Calculated properties

According to DFT (PBEsol), Al6N5P [P31m] (+1.2% biaxial strain in the (0001) plane) has a V/N of 11.9 Å^3/atom.
At the HSE06 hybrid DFT level, CuTe2Y [R3m, No. 160] (in the CuInTe2 lattice) shows a softest optical mode frequency at q = 0 (negative if unstable) of 13.80 cm-1.